Formula & Case & Functional & Remark & Result \\
\hline
clean Si(001)-(2×1) surface & reaction AsH3(g) → AsH2* + H* (dissociative adsorption) at neighbouring atoms of two dimers in one row (bare Ge and bare Ge), A = 2.36 nm² per surface cell & RPBE//r2SCAN+rVV10 & r2SCAN+rVV10 missed its lab check on barriers; a state with two lone dangling bonds may have a lower, spin-polarized form & E$_{a}$ (relative to the adsorbed state) 0.49 eV; saddle-point energy relative to the separated reactants 0.21 eV; activation energy of the reverse reaction 1.05 eV \\
H-terminated Si(100)-(2×1), one H per dimer atom & etch step (*Si)2(*SiH)SiH + NH3(g) → (*Si)2SiH(NH2) + *SiH2 (NH3 breaking the Si-Si dimer bond), surface area of 1.18 nm² per cell & ωB97M-V//r2SCAN+rVV10 & r2SCAN+rVV10 missed its lab check on barriers & activation energy E$_{a}$, referenced to the adsorbed state 1.07 eV; transition-state energy vs. reactants at infinite separation 0.81 eV; activation energy of the reverse reaction 1.28 eV; overall barrier (largest rise from any state to a later one) 1.07 eV \\
clean (100) surface of TiN & reaction toluidine → C7H8N* + H* (by N-H scission, with the H going to the surface's N; toluidine = p-toluidine), A = 1.16 nm² per cell & RPBE//r2SCAN+rVV10 & r2SCAN+rVV10 missed its lab check on barriers & activation energy E$_{a}$ referenced to the adsorbed state 0.99 eV; E$_{TS}$ − E(separated reactants) 1.28 eV \\
H-terminated Si(001)-(2×1) with a nearby top-layer As atom (one atom, nearest equivalent site not bonded to the reaction site) & reaction H* + H* → H2(g) (recombinative desorption) at neighbouring atoms of two dimers in one row (Si-H and Si-H), H-free As, 2.36 nm² cell & rev-vdW-DF2//r2SCAN+rVV10 & r2SCAN+rVV10 missed its lab check on barriers & E$_{a}$ 2.09 eV; E$_{a}$,rev (from adsorbed products) -0.07 eV; effective energy barrier including the desorption step (largest climb from any state to any later state) 2.24 eV \\
a-SiO$_{2}$ with a surface OH coverage of 4.1 per nm² & reaction C2H2N3* + H* → triazole at a full inhibitor layer of 1,2,4-triazole (bound by triazole + OH* → C2H2N3* + H2O; 3.4 per nm²), A = 1.45 nm² per cell & optB88-vdW//r2SCAN+rVV10 & r2SCAN+rVV10 missed its lab check on layers' densities and losses; a lower path may exist; one patch of a glass that a learned potential made; the products lie above the transition state; the slab has a lower form & E$_{a}$ 0.98 eV \\
amorphous Al2O3 with 7.2 OH per nm² & reaction C4H10O3P* + H* → BuPO3H2 at a full inhibitor layer of butylphosphonic acid (bound by BuPO3H2 + OH* → PC4H10O3* + H2O; 5.4 per nm²), 1.11 nm² cell & ωB97M-V//r2SCAN+rVV10 & r2SCAN+rVV10 missed its lab check on layers' densities and losses; a higher saddle may lie on the way; one patch of a glass that a learned potential made; the slab has a lower form & E$_{a}$ 1.18 eV \\
Si$_{3}$N$_{4}$(0001) (β phase) covered by NH$_{2}$ at 6.0 per nm² and NH at 6.0 per nm² & etch step (*N)2(*NH)SiF + MeOH(g) → (*N)2SiF(OCH3)···*NH2 (MeOH adding across the Si-N back bond (to *NH)), surface area of 1.50 nm² per cell & ωB97M-V//r2SCAN+rVV10 & r2SCAN+rVV10 missed its lab check on barriers & activation energy E$_{a}$, referenced to the adsorbed state 2.03 eV; transition-state energy vs. reactants at infinite separation 1.55 eV; activation energy of the reverse reaction 0.89 eV \\
Cu(111) (clean surface) & reaction MoO2Cl2 → MoO2Cl* + Cl*, A = 0.88 nm² per cell & RPBE//r2SCAN+rVV10 & r2SCAN+rVV10 missed its lab check on barriers & activation energy E$_{a}$ referenced to the adsorbed state 0.12 eV; E$_{TS}$ − E(separated reactants) 0.60 eV \\